DFT results

- CrVO4 (space group Cmmm): r²SCAN+U mass per unit volume 4.78 g cm⁻³, energy above the lowest-energy combination of other phases 83 meV/atom, DOS at the Fermi level 0.27 per eV per atom
- Ti3Sn2C2 (space group P-3m1): r²SCAN mass per unit volume 6.39 g cm⁻³, atomisation energy per atom 5.82 eV per atom, DOS at the Fermi level 0.199 per eV per atom
- K3V5O14 (space group P31m): r²SCAN mass per unit volume 3.02 g cm⁻³, energy above the lowest-energy combination of other phases -12 meV/atom, atomisation energy per atom 5.53 eV per atom
- PbGeO3 (space group R-3): r²SCAN mass per unit volume 6.76 g cm⁻³, energy above the lowest-energy combination of other phases -19 meV/atom, atomisation energy per atom 4.69 eV per atom [experimental value: PbGeO3 (phase not stated): density 6.54 g/cm³ (single crystal)]
- LiHfAuZn (space group F-43m): r²SCAN mass per unit volume 11.63 g cm⁻³, energy above the lowest-energy combination of other phases 31 meV/atom, atomisation energy per atom 3.61 eV per atom
- VOBrCl (space group C2): r²SCAN+rVV10 mass per unit volume 3.80 g cm⁻³, energy above the lowest-energy combination of other phases 1 meV/atom, atomisation energy per atom 4.46 eV per atom
- TlCu3S2 (space group C2/m): r²SCAN mass per unit volume 7.07 g cm⁻³, energy above the lowest-energy combination of other phases 9 meV/atom, atomisation energy per atom 3.57 eV per atom
- CuHgAlBr6 (space group P1): r²SCAN+D4 mass per unit volume 4.70 g cm⁻³, energy above the lowest-energy combination of other phases 35 meV/atom
- BaSrTe2S6 (space group R3): r²SCAN mass per unit volume 3.67 g cm⁻³, energy above the lowest-energy combination of other phases 44 meV/atom, atomisation energy per atom 3.60 eV per atom
- WSeBr4 (space group Cc): r²SCAN+rVV10 mass per unit volume 5.31 g cm⁻³, energy above the lowest-energy combination of other phases 16 meV/atom, atomisation energy per atom 3.35 eV per atom
- CsNaAs2 (space group P212121): r²SCAN mass per unit volume 3.80 g cm⁻³, energy above the lowest-energy combination of other phases 6 meV/atom, atomisation energy per atom 2.44 eV per atom
- Hf3Rh4 (space group R-3): r²SCAN mass per unit volume 13.51 g cm⁻³, energy above the lowest-energy combination of other phases 11 meV/atom, atomisation energy per atom 6.77 eV per atom, DOS at the Fermi level 0.59 per eV per atom
- MnNiAs2 (space group P-3m1): r²SCAN mass per unit volume 7.10 g cm⁻³, energy above the lowest-energy combination of other phases 24 meV/atom, atomisation energy per atom 3.75 eV per atom, DOS at the Fermi level 0.48 per eV per atom
- Ba2ZrTiO6 (space group P4mm): r²SCAN mass per unit volume 6.07 g cm⁻³, energy above the lowest-energy combination of other phases 0 meV/atom, atomisation energy per atom 6.65 eV per atom
- Cd3ZnSe4 (space group P-43m): r²SCAN+rVV10 mass per unit volume 5.57 g cm⁻³, energy above the lowest-energy combination of other phases 9 meV/atom, atomisation energy per atom 2.80 eV per atom
- IrAs (space group Pnma): r²SCAN mass per unit volume 13.86 g cm⁻³, energy above the lowest-energy combination of other phases 231 meV/atom, atomisation energy per atom 5.18 eV per atom, DOS at the Fermi level 0.43 per eV per atom